First-principles data

## amorphous InGaO_x (In/Ga = 1/2), In atom (bonded to 6 O; to 5 O without the defect; 2.96 Å from the defect) at interstitial H (charge -1; as a hydroxyl; nearest metals In at 2.5 Å, In at 2.5 Å, Ga at 2.5 Å, Ga at 2.6 Å and In at 2.6 Å)
LAK on r2SCAN geometries results
remark: such values missed their lab check, which had only other elements; a learned potential made the glass; metals trap two of the electrons, and in HSE06 such forms are almost never as stable as charge +1
¹¹⁵In quadrupole coupling C_Q (eQV_zz/h): -224 MHz

## amorphous oxide with a metal composition of In:Ga:Zn = 2:3:1, In atom (bonded to 6 O; 2.56 Å from the defect) at an O vacancy holding two H (charge +2; as one H on metal and a hydroxyl; the missing O was bonded to 2 In and 1 Ga; nearest metals Ga at 1.8 Å, In at 2.1 Å, In at 2.5 Å, Ga at 2.9 Å and Zn at 3.1 Å)
DFT (r2SCAN) results
remark: such values missed their lab check, which had only other elements; a learned potential made the glass
¹¹⁵In quadrupole coupling C_Q (eQV_zz/h): -241 MHz
electric field gradient asymmetry parameter: 0.25

## amorphous In-Ga-Zn oxide (In:Ga:Zn = 2:1:2), In atom (bonded to 6 O at 2.10 to 2.58 Å), defect-free, quenched sample 6
HSE06 on r2SCAN geometries results
remark: such values missed their lab check, which had only other elements; a learned potential made the glass
¹¹⁵In quadrupole coupling C_Q (eQV_zz/h): 165 MHz

## amorphous InGaO_x (In/Ga = 3/1), In atom (bonded to 6 O at 2.07 to 2.53 Å), defect-free, quenched sample 6
DFT (r2SCAN) results
remark: such values missed their lab check, which had only other elements; a learned potential made the glass; the sign means little, as η is near 1
¹¹⁵In quadrupole coupling C_Q (eQV_zz/h): -175 MHz
electric field gradient asymmetry parameter: 0.97